Formula; Symmetry; observed; Method; Result
GaCa2SbO6; No. 14; -; r²SCAN+rVV10; "density 5.38 g/cc; formation energy ΔEcp relative to the most competing phases -16 meV atom⁻¹; cohesive energy per atom 5.30 eV per atom"
Au2TmEr; No. 11; -; DFT-r2SCAN; "density 13.34 g/cc; formation energy ΔEcp relative to the most competing phases 12 meV atom⁻¹; DOS at the Fermi level 0.79 per eV per atom"
Cd2NF; I41/amd; -; HSE06+D3; "density 7.57 g/cc; formation energy ΔEcp relative to the most competing phases 355 meV atom⁻¹"
nickel tungsten oxide; No. 13; -; r²SCAN+U; density 7.91 g/cc
BeCo3Si2P2; No. 166; -; DFT-r2SCAN; "density 5.52 g/cc; formation energy ΔEcp relative to the most competing phases 150 meV atom⁻¹; cohesive energy per atom 4.61 eV per atom; DOS at the Fermi level 0.18 per eV per atom"
Be2CuPt; No. 225; -; DFT-r2SCAN; "density 10.87 g/cc; formation energy ΔEcp relative to the most competing phases 9 meV atom⁻¹; cohesive energy per atom 4.77 eV per atom; DOS at the Fermi level 0.29 per eV per atom"
Hf2Lu4C4O; No. 164; -; DFT-r2SCAN; "density 11.26 g/cc; cohesive energy per atom 7.01 eV per atom; DOS at the Fermi level 0.212 per eV per atom"
Zr7C6O2; P-3m1; -; DFT-r2SCAN; "density 6.11 g/cc; cohesive energy per atom 7.55 eV per atom; DOS at the Fermi level 0.086 per eV per atom"
SnSc4Se3; No. 129; -; r²SCAN+rVV10; "density 5.18 g/cc; cohesive energy per atom 5.06 eV per atom; DOS at the Fermi level 0.493 per eV per atom"
iron(III) molybdate; No. 230; -; r²SCAN+U; "density 3.77 g/cc; formation energy ΔEcp relative to the most competing phases 60 meV atom⁻¹"
Y2Mo2O7; I41/a; -; r²SCAN+U; "density 5.86 g/cc; formation energy ΔEcp relative to the most competing phases -24 meV atom⁻¹"
Ta2Sc2NaN5; No. 166; -; r²SCAN+rVV10; "density 8.05 g/cc; formation energy ΔEcp relative to the most competing phases 66 meV atom⁻¹; cohesive energy per atom 6.64 eV per atom; DOS at the Fermi level 0.29 per eV per atom"
Zr2ScKO2N2; No. 186; -; DFT-r2SCAN; "density 5.25 g/cc; cohesive energy per atom 6.39 eV per atom; DOS at the Fermi level 0.017 per eV per atom"
Pd3Bi2S6; No. 164; -; rev-vdW-DF2; "density 6.54 g/cc; formation energy ΔEcp relative to the most competing phases 77 meV atom⁻¹"
LuScC; R-3m; -; DFT-r2SCAN; "density 6.72 g/cc; formation energy ΔEcp relative to the most competing phases 11 meV atom⁻¹; cohesive energy per atom 5.84 eV per atom; DOS at the Fermi level 0.54 per eV per atom"
Fe5O8; No. 12; -; r²SCAN+U; "density 4.74 g/cc; formation energy ΔEcp relative to the most competing phases 116 meV atom⁻¹"
Cr4GaB4; Immm; -; DFT-r2SCAN; "density 6.62 g/cc; formation energy ΔEcp relative to the most competing phases 48 meV atom⁻¹; cohesive energy per atom 4.95 eV per atom; DOS at the Fermi level 0.37 per eV per atom"
Zr10Cu4Y5N20; No. 12; -; DFT-r2SCAN; "density 5.80 g/cc; cohesive energy per atom 6.35 eV per atom; DOS at the Fermi level 0.30 per eV per atom"
RuSrO4; No. 88; -; DFT-r2SCAN; "density 4.80 g/cc; formation energy ΔEcp relative to the most competing phases -2 meV atom⁻¹; cohesive energy per atom 5.05 eV per atom"
ilmenite-type calcium metastannate; -; CaSnO3 (perovskite type, Pnma): density = 5.572 g/cm³ (X-ray cell volume); DFT-r2SCAN; "density 5.14 g/cc; formation energy ΔEcp relative to the most competing phases 12 meV atom⁻¹; cohesive energy per atom 5.23 eV per atom"
PaInN2; No. 166; -; DFT-r2SCAN; "density 8.57 g/cc; formation energy ΔEcp relative to the most competing phases 323 meV atom⁻¹; cohesive energy per atom 5.57 eV per atom"
Y4CaN4; No. 10; -; DFT-r2SCAN; "density 4.96 g/cc; formation energy ΔEcp relative to the most competing phases 101 meV atom⁻¹; cohesive energy per atom 5.83 eV per atom; DOS at the Fermi level 0.16 per eV per atom"
ScNa3Cl6; No. 148; -; r²SCAN+rVV10; "density 2.24 g/cc; formation energy ΔEcp relative to the most competing phases 15 meV atom⁻¹; cohesive energy per atom 3.83 eV per atom"
AgMg6AlSn8B16O48; No. 148; -; DFT-r2SCAN; "density 4.65 g/cc; formation energy ΔEcp relative to the most competing phases 26 meV atom⁻¹; cohesive energy per atom 5.91 eV per atom"
MgCaTe2; No. 164; -; r²SCAN+rVV10; "density 4.58 g/cc; formation energy ΔEcp relative to the most competing phases 36 meV atom⁻¹; cohesive energy per atom 3.69 eV per atom"
VHfCsO5; No. 33; -; DFT-r2SCAN; "density 5.25 g/cc; formation energy ΔEcp relative to the most competing phases 10 meV atom⁻¹; cohesive energy per atom 6.25 eV per atom"
In4ZnCdSe4S4; No. 6; -; r²SCAN+rVV10; "density 5.08 g/cc; formation energy ΔEcp relative to the most competing phases 27 meV atom⁻¹; cohesive energy per atom 3.37 eV per atom"
K8Ba3CdIr4O16; C2; -; r²SCANh; "density 5.51 g/cc; formation energy ΔEcp relative to the most competing phases 37 meV atom⁻¹"
3R-molybdenum(IV) sulfide; -; density = 5.0098 g/cm³ (3R, single crystal); rev-vdW-DF2; "density 4.96 g/cc; formation energy ΔEcp relative to the most competing phases -291 meV atom⁻¹"
InCdF3; No. 62; -; r²SCAN+rVV10; "density 5.69 g/cc; formation energy ΔEcp relative to the most competing phases 90 meV atom⁻¹; cohesive energy per atom 3.51 eV per atom"
Sn13Pd20; No. 5; -; DFT-r2SCAN; "density 10.51 g/cc; formation energy ΔEcp relative to the most competing phases 20 meV atom⁻¹; cohesive energy per atom 4.27 eV per atom; DOS at the Fermi level 0.33 per eV per atom"
Zr2SrN3; No. 194; -; DFT-r2SCAN; "density 6.25 g/cc; formation energy ΔEcp relative to the most competing phases 114 meV atom⁻¹; cohesive energy per atom 6.18 eV per atom; DOS at the Fermi level 0.29 per eV per atom"